Computed values

Task: estimate the rev-vdW-DF2 result for NaPO3 (space group R3m, #160) (cell parameters taken from AgPO3).
Answer: mean distance to the nearest neighbour 1.657 Å and mean distance from the Na site to its 3 nearest neighbours 2.325 Å

Task: estimate the PBEsol result for Ge3Si (space group P3m1) (+6.75% shear strain between [0001] and [11-20]).
Answer: mean distance to the nearest neighbour 2.413 Å, shortest distance from Si to its first shell of neighbours 2.403 Å and longest distance from Si to its first shell of neighbours 2.437 Å

Q: What does PBE give for HfZrO4 (space group Pc) (+2.25% biaxial strain in the (010) plane, other dimensions held)?
A: The mean distance to the nearest neighbour is 2.092 Å, the shortest distance from Zr to its first shell of neighbours is 2.076 Å and the longest distance from Zr to its first shell of neighbours is 2.371 Å.

Q: What does PBEsol give for ZrSiC2 (space group R3m, #160) (cell parameters taken from TiSiC2)?
A: The mean distance to the nearest neighbour is 1.888 Å and the mean distance from the Zr site to its 4 nearest neighbours is 2.061 Å.

Task: estimate the PBEsol result for ordered Sn0.75Ge0.25O2 (space group C2/m, #12) (+4.5% biaxial strain in (010), no Poisson relaxation).
Answer: mean distance to the nearest neighbour 2.016 Å, shortest distance from Sn to its first shell of neighbours 2.061 Å and longest distance from Sn to its first shell of neighbours 2.194 Å

Task: estimate the PBE result for defect chalcopyrite CdAl2Te4 (space group I-4) (+2% uniaxial strain along [100], other dimensions held).
Answer: mean distance to the nearest neighbour 2.699 Å, shortest distance from Cd to its first shell of neighbours 2.889 Å and longest distance from Cd to its first shell of neighbours 2.890 Å

Q: What does rev-vdW-DF2 give for Ca3SnI8 (space group P3m1, #156) (cell parameters taken from Pb3SnI8)?
A: The mean distance to the nearest neighbour is 3.170 Å and the mean distance from the Ca site to its 6 nearest neighbours is 3.154 Å.

Q: What does PBE+D3(BJ) give for trigonal Se (space group P3221) (+1.6% uniaxial strain along [11-20], other dimensions held)?
A: The mean distance to the nearest neighbour is 2.444 Å, the shortest distance from Se to its first shell of neighbours is 2.444 Å and the longest distance from Se to its first shell of neighbours is 2.447 Å.

Task: estimate the PBEsol result for Ti2AgCu (space group P4mm, #99) (+1.12% shear deformation between [001] and [100]).
Answer: mean distance to the nearest neighbour 2.651 Å, shortest distance from Ag to its first shell of neighbours 2.662 Å and longest distance from Ag to its first shell of neighbours 3.241 Å

Q: What does r2SCAN give for CdMg3S3Te (space group P3m1) (+2% biaxial strain in the (0001) plane, other dimensions held)?
A: The mean distance to the nearest neighbour is 2.533 Å, the shortest distance from S to its first shell of neighbours is 2.464 Å and the longest distance from S to its first shell of neighbours is 2.590 Å.

Q: What does r2SCAN give for RuCo3NiSi10 (space group Imm2, #44) (+3% biaxial strain in (001), no Poisson relaxation)?
A: The mean distance to the nearest neighbour is 2.348 Å, the shortest distance from Co to its first shell of neighbours is 2.330 Å and the longest distance from Co to its first shell of neighbours is 2.367 Å.

Task: estimate the PBEsol result for Y2ScAlN4 (space group R3m) (+4.5% shear strain between [1-100] and [11-20]).
Answer: mean distance to the nearest neighbour 2.231 Å, shortest distance from Al to its first shell of neighbours 2.106 Å and longest distance from Al to its first shell of neighbours 2.281 Å

Q: What does PBEsol give for a sheet of SnSe (+1.5% biaxial strain in its plane)?
A: The mean distance to the nearest neighbour is 2.687 Å, the height between the outermost atoms is 2.694 Å, the shortest distance from Se to its first shell of neighbours is 2.687 Å and the longest distance from Se to its first shell of neighbours is 3.153 Å.

Q: What does PBE+D3(BJ) give for TiS2 (space group P-3m1, #164) (cell parameters taken from HfS2)?
A: The mean distance to the nearest neighbour is 2.471 Å and the mean distance from the Ti site to its 6 nearest neighbours is 2.471 Å.

Q: What does PBEsol give for a sheet of NbS2?
A: The mean distance to the nearest neighbour is 2.461 Å, the height between the outermost atoms is 3.114 Å, the lattice constant a is 3.300 Å and the mean distance from the S site to its 3 nearest neighbours is 2.461 Å.

Q: What does PBEsol give for AlBN2 (space group P3m1, #156) (-3.6% biaxial strain in (0001), no Poisson relaxation)?
A: The mean distance to the nearest neighbour is 1.612 Å, the shortest distance from Al to its first shell of neighbours is 1.764 Å and the longest distance from Al to its first shell of neighbours is 1.867 Å.

Task: estimate the PBE+D3(BJ) result for BiSb3Se4Te2 (space group Pm, #6) (+2.4% biaxial strain in (001), no Poisson relaxation).
Answer: mean distance to the nearest neighbour 2.868 Å, shortest distance from Bi to its first shell of neighbours 2.935 Å and longest distance from Bi to its first shell of neighbours 3.196 Å

Q: What does PBE give for Na2NiCoAs2 (space group P-4m2, #115) (-2.25% biaxial strain in (110), no Poisson relaxation)?
A: The mean distance to the nearest neighbour is 2.555 Å, the shortest distance from Ni to its first shell of neighbours is 2.369 Å and the longest distance from Ni to its first shell of neighbours is 2.369 Å.

Task: estimate the PBEsol result for HfSi3O8 (space group C2/m) (on the lattice of TiSi3O8).
Answer: mean distance to the nearest neighbour 1.779 Å and mean distance from the Hf site to its 6 nearest neighbours 1.995 Å

Task: estimate the r2SCAN result for BiRuO3 (space group R3c, #161) (ε = +2.4% along [0001], all other strain components zero).
Answer: mean distance to the nearest neighbour 2.127 Å, shortest distance from O to its first shell of neighbours 2.062 Å and longest distance from O to its first shell of neighbours 2.074 Å

Q: What does PBE give for TiSnS4 (space group Imma) (+2% uniaxial strain along [100], other dimensions held)?
A: The mean distance to the nearest neighbour is 2.490 Å, the shortest distance from Ti to its first shell of neighbours is 2.456 Å and the longest distance from Ti to its first shell of neighbours is 2.496 Å.

Q: What does PBEsol give for PdNiSi2 (space group Pmn21, #31) (ε = +2.4% along [010], all other strain components zero)?
A: The mean distance to the nearest neighbour is 2.347 Å, the shortest distance from Si to its first shell of neighbours is 2.342 Å and the longest distance from Si to its first shell of neighbours is 2.730 Å.

Q: What does PBE give for ordered Ge0.2Si0.8 (space group R3m, #160) (ε = +2% along [0001], all other strain components zero)?
A: The mean distance to the nearest neighbour is 2.396 Å, the shortest distance from Ge to its first shell of neighbours is 2.412 Å and the longest distance from Ge to its first shell of neighbours is 2.460 Å.

Q: What does PBEsol give for ordered Sn0.5Si0.5O2 (space group Cmmm, #65) (-3% biaxial strain in (001), no Poisson relaxation)?
A: The mean distance to the nearest neighbour is 1.802 Å, the shortest distance from Si to its first shell of neighbours is 1.706 Å and the longest distance from Si to its first shell of neighbours is 1.850 Å.